Calculated properties

compound, symmetry, system, functional, E_surf [J/m2]
Pd3SrO6, Cmmm, (001) surface plane, DFT (r2SCAN), 1.09